Relaxed structures from a DFT study of the reaction Ti(N(CH3)2)2Cl2* → Ti(N(CH3)2)2Cl* + Cl* on Al-terminated Al3Ti(110) precovered with 2.9 N(CH3)2 per nm²

They can include metastable forms and reference structures, such as a clean host or a free molecule. Learned potentials proposed many of the starting structures, and made any amorphous part.

A slab (Al66C8H24N4Ti18), relaxed in rev-vdW-DF2 with the first 48 atoms held:
120
Lattice="10.842 0 0 -2.7105 12.9145 0 0 0 25" pbc="T T F"
Al 1.355 2.152 6
Al 4.066 2.152 6
Al 6.776 2.152 6
Al 9.487 2.152 6
Al -1.355 6.457 6
Al 1.355 6.457 6
Al 4.066 6.457 6
Al 6.776 6.457 6
Al -1.355 10.762 6
Al 1.355 10.762 6
Al 4.066 10.762 6
Al 6.776 10.762 6
Al 0 0 7.355
Ti 2.711 0 7.355
Al 5.421 0 7.355
Ti 8.132 0 7.355
Ti 0 4.305 7.355
Al 2.71 4.305 7.355
Ti 5.421 4.305 7.355
Al 8.132 4.305 7.355
Al 0 8.61 7.355
Ti 2.711 8.61 7.355
Al 5.421 8.61 7.355
Ti 8.131 8.61 7.355
Al 1.355 2.152 8.71
Al 4.066 2.152 8.71
Al 6.776 2.152 8.71
Al 9.487 2.152 8.71
Al -1.355 6.457 8.71
Al 1.355 6.457 8.71
Al 4.066 6.457 8.71
Al 6.776 6.457 8.71
Al -1.355 10.762 8.71
Al 1.355 10.762 8.71
Al 4.066 10.762 8.71
Al 6.776 10.762 8.71
Ti 0 0 10.066
Al 2.711 0 10.066
Ti 5.421 0 10.066
Al 8.132 0 10.066
Al 0 4.305 10.066
Ti 2.71 4.305 10.066
Al 5.421 4.305 10.066
Ti 8.132 4.305 10.066
Ti 0 8.61 10.066
Al 2.711 8.61 10.066
Ti 5.421 8.61 10.066
Al 8.131 8.61 10.066
Al 1.336 2.144 11.425
Al 9.496 2.149 11.438
Al 4.049 2.154 11.411
Al 6.785 2.155 11.416
Al 1.368 6.456 11.378
Al 4.072 6.458 11.4
Al 6.778 6.453 11.402
Al 9.482 6.453 11.378
Al -1.337 10.757 11.391
Al 4.049 10.765 11.391
Al 1.358 10.764 11.493
Al 6.774 10.759 11.456
Ti 2.705 0.019 12.737
Ti 0.001 4.37 12.719
Ti 2.717 8.573 12.718
Ti 8.13 8.604 12.737
Ti 5.421 4.301 12.791
Al 0.015 8.589 12.849
Ti 5.419 12.907 12.766
Al 5.404 0.028 12.88
Al 2.698 4.298 12.978
Al 8.147 4.29 12.985
Al 5.412 8.632 12.976
Al 8.135 12.876 12.962
Al 4.072 6.448 14.047
Al 1.37 6.484 14.015
Al 6.779 6.459 14.043
Al 9.463 6.492 14.01
Al 1.384 2.133 14.118
Al 4.067 2.143 14.069
Al 6.779 2.129 14.073
Al 9.447 2.109 14.136
Al -1.397 10.657 14.065
Al 4.102 10.858 14.056
Al 1.342 10.738 14.339
Al 6.767 10.693 14.369
N 0.004 2.26 15.578
H 0.007 4.39 15.627
N -0.19 10.51 15.641
N 2.887 10.901 15.621
H 0.053 8.399 15.779
H 5.143 0.048 15.89
H 2.928 8.794 15.919
H -0.037 0.199 16.051
H 7.396 8.451 16.138
H -0.294 12.589 16.061
N 6.678 10.433 16.224
C 0.005 3.539 16.321
C -0.248 9.247 16.41
C 2.919 12.139 16.435
C 3.132 9.717 16.483
C 0 1.168 16.565
C -0.404 11.627 16.585
H 5.98 12.35 16.728
H 3.946 12.453 16.669
H -1.265 9.059 16.784
H 4.179 9.683 16.822
C 6.969 9.164 16.86
H 0.902 3.612 16.963
H 9.949 3.613 16.962
H -1.416 11.571 17.023
H 0.906 1.209 17.195
H 9.962 1.254 17.225
C 6.3 11.417 17.212
H 6.058 8.697 17.294
H 0.432 9.294 17.277
H 2.481 9.744 17.372
H 0.322 11.586 17.413
H 2.382 11.985 17.385
H 7.686 9.283 17.7
H 5.472 11.062 17.861
H 7.143 11.657 17.899
